{"formula": "Ge2 K1 Na1 O3", "sg": "R32", "xc": "r2SCAN", "magnetic moment [μB/atom]": 0.0}
{"formula": "C3 Mo2 Tc2", "sg": "P63/mmc", "xc": "r2SCAN", "magnetic moment [μB/atom]": 0.0}
{"formula": "Cu1 Ga1 O2", "sg": "P-4m2", "xc": "r2SCAN", "magnetic moment [μB/atom]": 0.0}
{"formula": "Cl36 Na18 Pt1 V5", "sg": "P2", "xc": "HSE06", "remark": "the magnetic order is undecided", "magnetic moment [μB/atom]": 0.2}
{"formula": "RhInBi", "sg": "Fmmm", "xc": "r2SCAN", "magnetic moment [μB/atom]": 0.0}
{"formula": "F5 H2 In1", "sg": "P21/m", "xc": "HSE06+D3", "magnetic moment [μB/atom]": 0.0}
{"formula": "B1 F7 Hg2", "sg": "C2/m", "xc": "HSE06+D3", "magnetic moment [μB/atom]": 0.0}
{"formula": "Bi1 F6 Rb1 Sr1", "sg": "Cm", "xc": "r2SCAN+U", "magnetic moment [μB/atom]": 0.0}
{"formula": "F1 H5 K9 Sb3", "sg": "P4mm", "xc": "r2SCAN+rVV10", "magnetic moment [μB/atom]": 0.0}
{"formula": "NdCoSi2", "sg": "Cmcm", "xc": "r2SCAN", "remark": "4f moments left out", "magnetic moment [μB/atom]": 0.0}
{"formula": "Li2MgPd2", "sg": "I4/mmm", "xc": "r2SCAN", "magnetic moment [μB/atom]": 0.0}
{"formula": "CuMnP2S6", "sg": "C2", "xc": "r2SCAN+rVV10", "magnetic moment [μB/atom]": 0.0}